First-principles data

According to HSE06, C on Ga's site with added H near the interface of Al2O3 on GaN(0001) (d = 1.3 Å into GaN, interface 1: Ga-polar GaN(0001)/Al2O3) (remark: one site in one model; one charge is only metastable; the passivant doesn't stay bonded at the defect; includes a wider rearrangement of the stack; this method missed its lab check) has an energy of the 0/-2 transition level relative to the valence-band edge of GaN of 3.56 eV and an energy of the -1/-2 transition level relative to the valence-band edge of GaN of 3.25 eV.
According to TASK, Si on Ga's site with added H near the interface of Si3N4 on the polar faces of GaN (d = 5.9 Å into GaN, interface 1: Ga-polar GaN(0001)/Si3N4) (remark: one site in one model; the passivant doesn't stay bonded at the defect; the same calculation in HSE06 missed its lab check) has an energy of the +2/0 transition level relative to the valence-band edge of GaN of 1.98 eV.